Computed values

| Formula | Space group | Theory | Magnetic moment [μB per atom] |
|---|---|---|---|
| V2Cu | P21/m | r2SCAN meta-GGA | 0.0 |